DFT results

Compound; Space group; Case; Theory; Remark; Result
K2CuCl3 (potassium trichlorocuprate(I)); Pnma, orthorhombic; hole transport; r2SCAN + spin-orbit coupling; The holes are so heavy that they may hop rather than move in bands, which the calculation assumes; "S (900 K, doping 1e+18 cm⁻³) 853 μV K⁻¹; S (900 K, doping 1e+19 cm⁻³) 654 μV K⁻¹; S (900 K, doping 1e+20 cm⁻³) 456 μV K⁻¹; S (900 K, doping 1e+21 cm⁻³) 259 μV K⁻¹"
ordered W0.75Mo0.25Te2; P-6m2, hexagonal; hole transport; r2SCAN + spin-orbit coupling; The undoped crystal's own electrons and holes change the coefficient by 10 μV/K or more up to 10¹⁸ per cm³ at 600 K and up to 10¹⁹ at 900 K, and the second set's often at heavier doping and lower temperature too. Those values hang on the gap, and on giving electrons and holes the same relaxation time. r2SCAN usually makes a gap too narrow; "S (900 K, doping 1e+18 cm⁻³) 85 μV K⁻¹; S (900 K, doping 1e+19 cm⁻³) 370 μV K⁻¹; S (900 K, doping 1e+20 cm⁻³) 243 μV K⁻¹; S (900 K, doping 1e+21 cm⁻³) 107 μV K⁻¹"
SrCeO3; Pnma; holes; r2SCAN + spin-orbit coupling; -; "S (900 K, doping 1e+18 cm⁻³) 832 μV K⁻¹; S (900 K, doping 1e+19 cm⁻³) 634 μV K⁻¹; S (900 K, doping 1e+20 cm⁻³) 436 μV K⁻¹; S (900 K, doping 1e+21 cm⁻³) 242 μV K⁻¹"
6H-perovskite CaBa3Sb2O9; -; hole transport; r2SCAN + spin-orbit coupling; The holes are so heavy that they may hop rather than move in bands, which the calculation assumes; "S (900 K, doping 1e+18 cm⁻³) 865 μV K⁻¹; S (900 K, doping 1e+19 cm⁻³) 667 μV K⁻¹; S (900 K, doping 1e+20 cm⁻³) 469 μV K⁻¹; S (900 K, doping 1e+21 cm⁻³) 273 μV K⁻¹"
CdSO4 (cadmium sulfate); Cmcm, orthorhombic; CB electrons; r2SCAN + spin-orbit coupling; -; "S (900 K, doping 1e+18 cm⁻³) -532 μV K⁻¹; S (900 K, doping 1e+19 cm⁻³) -336 μV K⁻¹; S (900 K, doping 1e+20 cm⁻³) -154 μV K⁻¹"
TmVO4; I41/amd; electrons; r2SCAN + spin-orbit coupling; -; "S (900 K, doping 1e+18 cm⁻³) -664 μV K⁻¹; S (900 K, doping 1e+19 cm⁻³) -466 μV K⁻¹; S (900 K, doping 1e+20 cm⁻³) -271 μV K⁻¹; S (900 K, doping 1e+21 cm⁻³) -105 μV K⁻¹"
Al3O3N; R-3m, rhombohedral; CB electrons; HSE06 + spin-orbit coupling; -; "S (900 K, doping 1e+18 cm⁻³) -512 μV K⁻¹; S (900 K, doping 1e+19 cm⁻³) -316 μV K⁻¹; S (900 K, doping 1e+20 cm⁻³) -138 μV K⁻¹"
Hg2AgBS4; Pmn21, orthorhombic; CB electrons; r2SCAN + spin-orbit coupling; -; "S (900 K, doping 1e+18 cm⁻³) -399 μV K⁻¹; S (900 K, doping 1e+19 cm⁻³) -215 μV K⁻¹; S (900 K, doping 1e+20 cm⁻³) -80 μV K⁻¹"
PtZrSi; Pnma, orthorhombic; hole transport; r2SCAN + spin-orbit coupling; The undoped crystal's own electrons and holes change the coefficient by 10 μV/K or more up to 10²¹ per cm³ at 300 K, up to 10²¹ at 600 K and up to 10²¹ at 900 K, and the second set's often at heavier doping and lower temperature too. Those values, of which some even have their sign reversed, hang on the overlap, and on giving electrons and holes the same relaxation time. HSE06 gives these bands no gap; "S (900 K, doping 1e+18 cm⁻³) -19 μV K⁻¹; S (900 K, doping 1e+19 cm⁻³) -18 μV K⁻¹; S (900 K, doping 1e+20 cm⁻³) -11 μV K⁻¹; S (900 K, doping 1e+21 cm⁻³) 44 μV K⁻¹"
SrBa3Si2O8; P-3m1, trigonal; hole transport; r2SCAN + spin-orbit coupling; -; "S (900 K, doping 1e+18 cm⁻³) 848 μV K⁻¹; S (900 K, doping 1e+19 cm⁻³) 650 μV K⁻¹; S (900 K, doping 1e+20 cm⁻³) 451 μV K⁻¹; S (900 K, doping 1e+21 cm⁻³) 253 μV K⁻¹"
Nb3LaO9; P21/m, monoclinic; CB electrons; HSE06 + spin-orbit coupling; -; "S (900 K, doping 1e+18 cm⁻³) -746 μV K⁻¹; S (900 K, doping 1e+19 cm⁻³) -548 μV K⁻¹; S (900 K, doping 1e+20 cm⁻³) -351 μV K⁻¹; S (900 K, doping 1e+21 cm⁻³) -164 μV K⁻¹"
CaTiO3 (calcium titanate); Imma, orthorhombic; CB electrons; r2SCAN + spin-orbit coupling; -; "S (900 K, doping 1e+18 cm⁻³) -766 μV K⁻¹; S (900 K, doping 1e+19 cm⁻³) -568 μV K⁻¹; S (900 K, doping 1e+20 cm⁻³) -372 μV K⁻¹; S (900 K, doping 1e+21 cm⁻³) -188 μV K⁻¹"